According to DFT-HSE06, the (101) surface of HfVAu4 (space group P4/mmm) (9.6 Å film) has an electron work function of 4.76 eV.

At the SevenNet-l3i5 (machine-learned potential) level, Co2Cu5Al5 (space group No. 156) shows a ΔHf of -0.11 eV atom⁻¹.

According to DFT-HSE06, Sb incorporated on the Sn sublattice (Sb_Sn) in BaGaSnH (space group No. 156) (1 in 9) has a calculated largest Eg near the Fermi energy of 0.562 eV and a calculated energy separation between the highest filled and lowest empty states of 0.000 eV.

At the MS1 level, the (11-20) ordered Ga0.25Al0.75As0.5Sb0.5 surface (space group No. 156) (6.3 Å film) shows a calculated lowest direct bandgap of 0.881 eV.

According to vdW-DF-C09, IrCuZnGa (space group I-4m2) (remark: doubtful: it includes the strain energy of another functional's geometry) has a ΔHf of -0.22 eV atom⁻¹.

At the vdW-DF2 level, the (10-10) surface of KBaBi (space group P63/mmc) (10.5 Å film) (remark: doubtful: it includes the strain energy of another functional's geometry) shows a surface energy γ of 0.66 J/m^2.

At the DFT-r2SCAN level, a neutral Sc antisite on the Y site (Sc_Y) (7-fold site) in La2Y2Sc2O9 (space group No. 8) (30-atom cell) shows an avg. 1NN radial relaxation around the defect (+ outward, − inward) of -0.098 Å and a largest displacement magnitude among host-lattice atoms of 0.764 Å.

At the HISS level, neutral N at an interstitial site (N_i) in Nb2RuPd5 (space group No. 55) (32-atom cell) shows a density of states within about 0.4 eV of the Fermi energy of 0.287 states/eV per atom.

According to DFT-HSE06, Sr incorporated on the La sublattice (Sr_La) (next to 8 Ge and 4 Pt) in La2PtGe3 (space group No. 25) (1 in 8) has a density of states within about 0.4 eV of the Fermi energy of 0.311 states/eV per atom.

According to DFT-HSE06, the (10-10) Ca2Ag surface (space group No. 189) (14.1 Å film) has a calculated band gap of 0.00 eV.

According to SevenNet-l3i5 (machine-learned potential), Ni incorporated on the Ir sublattice (Ni_Ir) in IrCoPt (space group No. 107) (1 in 18) has a substitution energy E_sub of -0.28 eV.

At the DFT-PBEsol level, a neutral Pb antisite on the Sc site (Pb_Sc) in ScRuPb2O6 (space group No. 14) (40-atom cell) (remark: not the ground state) shows an avg. 1NN radial relaxation around the defect (+ outward, − inward) of 0.115 Å and a largest displacement magnitude among host-lattice atoms of 0.285 Å.

According to DFT-r2SCAN, Ag5Te2Se (space group No. 15) has a ΔHf of -0.04 eV atom⁻¹.

According to r2SCAN+SOC, ordered Cd0.8Zn0.2S0.8Te0.2 (space group No. 119) (remark: doubtful: it includes the strain energy of another functional's geometry) has a ΔHf of -0.76 eV atom⁻¹.

According to r2SCAN+SOC, Bi incorporated on the Sn sublattice (Bi_Sn) (site 1 of 3) in Ba2CuZn3Sn4 (space group No. 21) (1 in 12) has a density of states within about 0.4 eV of the Fermi energy of 0.315 states/eV per atom.

According to DFT-r2SCAN, LaTeO (space group No. 64) has a ΔHf of -2.64 eV atom⁻¹.

According to DFT-r2SCAN, a neutral Pt vacancy defect (Vac_Pt) (next to 7 Ag and 5 Pt) in Pt7Ag5 (space group No. 10) (24-atom cell, Pt-rich) has a formation energy E_f of 0.86 eV.

At the DFT-HSE06 level, the (11-20) LiCrSe2 surface (space group No. 166) (7.3 Å film) shows an E_vac − E_VBM of 5.44 eV.

According to DFT-r2SCAN, Cl incorporated on the S sublattice (Cl_S) in Na3VO3S (space group No. 161) (1 in 4) has a net spin magnetisation per cell of 0.999 μB and a maximum site-projected spin moment of 0.830 μB.

According to DFT-r2SCAN, Br substituting for O in MgO2 (space group Pa-3) (1 in 32) has a net spin magnetisation per cell of 1 μB and a maximum site-projected spin moment of 0.576 μB.

According to DFT-PBEsol, La2AsTe (space group No. 166) has a second-order elastic constant C13 of 52.48 GPa, a second-order elastic constant C33 of 94.18 GPa, a second-order elastic constant C44 of 55.44 GPa, a ν (Hill average) of 0.272, a longitudinal acoustic velocity (polycrystalline average) of 4.170 km/s and a shear sound speed (polycrystalline) of 2.333 km/s.

At the DFT-PBEsol level, the (010) ordered In0.8Ga0.2P0.2As0.8 surface (space group No. 8) (6.3 Å film) shows an electron affinity χ of 4.64 eV.

At the DFT-PBEsol level, the (110) surface of CaY2Cu (space group P4/mmm) (4.9 Å film) shows a density of states within about 0.2 eV of the Fermi energy of 0.966 states/eV per atom.

At the DFT-PBEsol level, Li incorporated on the Ge sublattice (Li_Ge) in Cu2Sb-type MnAlGe (space group No. 129) (1 in 8) shows a density of states within about 0.4 eV of the Fermi energy of 0.427 states/eV per atom, a spin polarization near the Fermi level of -21.79 %, a net spin magnetisation per cell of 15.03 μB and a maximum site-projected spin moment of 1.968 μB.